Computed values

potassium molybdate (K$_2$MoO$_4$) (C2/m) | AMSET without the carriers' screening of phonons (r2SCAN's bands fitted to HSE06's, with spin-orbit coupling) | Fröhlich scattering fraction for electrons in the impurity-free crystal at 900 K 99 % | n-type power factor anisotropy at 900 K (AMSET, best-axis peak over worst-axis value at the same doping) 6.3 | n-type PF_max at 900 K (AMSET, best axis) 0.4 μW/(cm K²) | electrical conductivity at an electron concentration of 10¹⁹ cm⁻³ and 900 K (AMSET) 0.00 S/cm | AMSET carrier mobility at an n-type doping level of 10¹⁹ cm⁻³ and T = 900 K 0.0 cm²/Vs